Computed values

We ran r2SCAN+rVV10 on C12H8FeN10 [C2/m, no. 12] and found that its mean onsite force constant of the iron atoms is 452 N/m, its mean onsite force constant of the carbon atoms is 852 N/m, its mean onsite force constant of the nitrogen atoms is 638 N/m and its mean onsite force constant of the hydrogen atoms is 231 N/m. When PdSnSe3 [C2/m, no. 12] is calculated with r2SCAN+rVV10, the mean onsite force constant of the palladium atoms is 164 N/m, the mean onsite force constant of the tin atoms is 195 N/m and the mean onsite force constant of the selenium atoms is 130 N/m.